the reaction CH3* → CH2* + H* on Mo(321) / optB88-vdW//rev-vdW-DF2 (remark: the same calculation in rev-vdW-DF2 missed its lab check) / activation barrier from the adsorbed reactant: 0.82 eV